DD-PBE0 on HSE06 geometries predicts that the H_i-Al_Hf complex in ferroelectric orthorhombic HfO2 (charge -1, spin 1/2, about C1 symmetry, nucleus: Hf with 7 O at 2.05 to 2.44 Å, with the most spin) (remark: hardly checked against measurements for such a metal; this charge is never the stable one; the electron may be partly the host's own; the orbital term is left out, and may be large; the isotropic part lacks core polarization) has an isotropic hyperfine coupling constant of ¹⁷⁷Hf of -2.11 MHz and a ¹⁷⁷Hf anisotropic hyperfine parameter b (A∥ = a + 2b) of 6.57 MHz.